Computed values

[HSE06 on r2SCAN+rVV10 geometries] freestanding HfO₂ membrane with (111) faces and 3 cation layers, derived from the polar oIII polymorph (Pca2_1), [001] polar axis, fluorine replacing oxygen 2 for 1, 4 O replaced per 45 Å² on each face, face polarity from the unrelaxed cut (remark: not checked against measurements; the film left that phase as it relaxed, and what it became depends on the search): excess energy normalised to surface area, averaged over both sides, taking the crystal and free HF and H₂O at 0 K as zero = -0.934 J m-2, energy measured from bulk monoclinic (P21/c) and reservoirs of free HF and H₂O at 0 K = -364.1 meV per cation, total-energy change per oxygen atom of the bare film replaced by 2 F, with uptake of HF and release of H₂O (exothermic if negative) = -1.555 eV, vacuum-level shift on going from the negatively to the positively polarised face = 0.46 eV
[r²SCAN] GaAs in No. 216, compressive loading in the [111] direction, uniaxial stress state: true stress in compression at 0.8% strain = 1.13 GPa, true stress in compression at 2% strain = 2.88 GPa, true stress in compression at 4% strain = 5.88 GPa, true stress in compression at 6% strain = 8.86 GPa, true stress in compression at 8% strain = 11.9 GPa, true stress in compression at 10% strain = 14.7 GPa
[HISS] one N atom replacing one O atom in amorphous In-Zn oxide (In:Zn atomic ratio 1:3), mean over sites, E_F = E_c, versus ½N₂ and ½O₂ (remark: a learned potential made the glass; not checked against measurements, and a related check on crystals missed): formation energy in charge state +1 = 5.89 eV, formation energy in charge state -1 = 3.80 eV
[r2SCAN-D4//PBE0-D3(BJ)] gas-phase reaction IrCp(CO)(NCMe) → IrCp(CO) + MeCN, NCMe: acetonitrile (remark: not checked against measurements; a ground state's spin is unsure): bond strength as the dissociation enthalpy at T = 298 K = 158.8 kJ mol⁻¹
[RPBE] Ag in No. 225, Re substitutional (Re_Ag) (remark: the same calculation in PBEsol missed its lab check): one third of the trace of the isotropic elastic dipole tensor, Tr(P)/3 (positive if the defect expands the lattice) = -2.0 eV
[LAK on r2SCAN geometries] In-Ga-Zn oxide (amorphous, 1:3:2 metal atomic ratio), Zn atom (bonded to 5 O and 1 H; to 5 O without the defect; 1.98 Å from the defect) at interstitial H (charge -1; as H on metal; nearest metals In at 1.8 Å, Zn at 2.0 Å, In at 2.8 Å, Ga at 2.9 Å and Zn at 3.2 Å) (remark: such values missed their lab check; a learned potential made the glass; usually not the lowest form at this charge): ⁶⁷Zn C_Q = -15.3 MHz
[r²SCAN] Al-doped InGaZnO₄ (R3m, 11.1% of Zn sites substituted, 1.4×10²¹ cm⁻³), crystal with separate Ga and Zn layers, neutral dopants in a periodic supercell, undoped r2SCAN lattice parameters, without SOC (remark: the same calculation in HSE06 missed its lab check): computed energy gap change of the dopant-free host with an equal number of excess electrons in a homogeneous neutralizing background = -0.002 eV, optical band gap widening (undoped host, same electron concentration, jellium background) = 1.355 eV, optical effective mass m*_opt of the dopant-free host with as many extra electrons and a uniform neutralizing background = 0.465 m0, bare free-carrier plasmon energy of the impurity-free host with the same number of added electrons in jellium = 2.01 eV
[optB88-vdW//rev-vdW-DF2] AlCl + H → Al + HCl (all species adsorbed on Ir(111)) (remark: this method puts whole depositions too far uphill): reaction energy with each species adsorbed separately = 2.20 eV